First-principles data

Al3B2As5 [I-4m2], (100) surface, 7.4 Å film by LDA -> CBM depth below vacuum 4.6 eV
HfSn₂S₆ [C2/m], nanosheet, 2-layer stack by rev-vdW-DF2 -> CBM depth below vacuum 5.9 eV
RbTlI₂ [R3̄m], (101̄0)-oriented surface, t_film = 4.3 Å by HLE16 -> CBM depth below vacuum 3.5 eV
Sn₃ZnO₄ [Amm2], nanosheet, 3-layer stack by r2SCAN+D3(BJ) (remark: doubtful) -> CBM depth below vacuum 2.7 eV
ordered PbS₀.₇₅Se₀.₂₅ [P2₁/m], (001)-oriented surface, t_film = 11.9 Å by HSE06 -> CBM depth below vacuum 3.0 eV
ordered SnS₀.₂Se₀.₈ [I4/mmm], (110)-oriented surface, t_film = 11.8 Å by PBEsol -> CBM depth below vacuum 3.7 eV
In₈Te₂Se₃S₃ [Cm], nanosheet, 2-layer stack by MS1 (remark: doubtful) -> CBM depth below vacuum 4.1 eV
CsAcS₂ [R3m], (112̄0)-oriented surface, t_film = 4.4 Å by r2SCAN -> CBM depth below vacuum 1.6 eV
NiO2, sheet by rev-vdW-DF2 -> CBM depth below vacuum 7.1 eV
ZnSeF [C2], (100)-oriented surface, t_film = 13.6 Å by r2SCAN -> CBM depth below vacuum 4.7 eV
YInSnBr₆ [P312], (112̄0)-oriented surface, t_film = 14.8 Å by LDA -> CBM depth below vacuum 3.4 eV
SrNbNO₂ [I4cm], (100)-oriented surface, t_film = 11.1 Å by HLE17 -> CBM depth below vacuum 4.2 eV
roterbärite (CuPdBiSe₃), (001)-oriented surface, t_film = 20.0 Å by TM -> CBM depth below vacuum 4.3 eV
W₂MoS₄Te₂ [Cm], nanosheet, 2-layer stack by r2SCAN+rVV10 (remark: doubtful) -> CBM depth below vacuum 3.3 eV
ordered Sn₀.₄Ge₀.₂Si₀.₄ [C2/m], (110)-oriented surface, slab thickness 8.2 Å, H-passivated by LDA -> CBM depth below vacuum 3.3 eV
MgCd₂Se₃ [P3̄m1], (112̄0)-oriented surface, t_film = 7.9 Å by HSE06 -> CBM depth below vacuum 4.4 eV
CdZn₂SeTe₂ [I4̄m2], (100)-oriented surface, t_film = 8.6 Å by PBEsol -> CBM depth below vacuum 3.9 eV
RbKNaSb [P3̄m1], (101̄0)-oriented surface, t_film = 4.9 Å by HSE06 -> CBM depth below vacuum 1.3 eV
PtSSe [C2/m], nanosheet, 3-layer stack by r2SCAN -> CBM depth below vacuum 4.7 eV
In₄AlPSb₄ [Imm2], (100)-oriented surface, t_film = 6.7 Å by PBEsol -> CBM depth below vacuum 4.6 eV
Mg₂SeI₂ [R3̄m], nanosheet, 3-layer stack by r2SCAN+rVV10 -> CBM depth below vacuum 3.2 eV
ordered GaP₀.₅Sb₀.₅ [I4̄2d], (110)-oriented surface, t_film = 8.2 Å by HISS -> CBM depth below vacuum 3.8 eV
CaCdPH [P6₃mc], (112̄0)-oriented surface, t_film = 4.2 Å by r2SCAN+D3(BJ)-ATM -> CBM depth below vacuum 2.5 eV
Bi₂O₃ [Pbcn], (010)-oriented surface, t_film = 7.8 Å by LDA -> CBM depth below vacuum 2.7 eV
Cs₂ReFBr₅ [I4mm], (100)-oriented surface, t_film = 14.9 Å by PBEsol (remark: not the ground state) -> CBM depth below vacuum 4.7 eV
Li₂GeF₆ [P4₂/mnm], (101)-oriented surface, t_film = 8.1 Å by r2SCAN -> CBM depth below vacuum 1.9 eV
InAlBP₃ [P3m1], (112̄0)-oriented surface, t_film = 7.4 Å by HSE06 -> CBM depth below vacuum 4.2 eV
Na₃Ba₃As₂Bi [P6̄2m], (101̄0)-oriented surface, t_film = 14.2 Å by r2SCAN -> CBM depth below vacuum 1.5 eV
Mo₃S₅Te, P replacing S (site 3 of 5) in a sheet, substituted fraction x = 1/15 by LDA (remark: doubtful) -> CBM depth below vacuum 5.2 eV
NaBeP [P6̄m2], (112̄0)-oriented surface, t_film = 3.7 Å by r2SCAN -> CBM depth below vacuum 2.0 eV
Rb₂AgAuH₆ [I4/mmm], (100)-oriented surface, t_film = 11.7 Å by LAK -> CBM depth below vacuum 2.0 eV
WMo2S6 [Cm], sheet, 1 layer by rVV10 -> CBM depth below vacuum 4.5 eV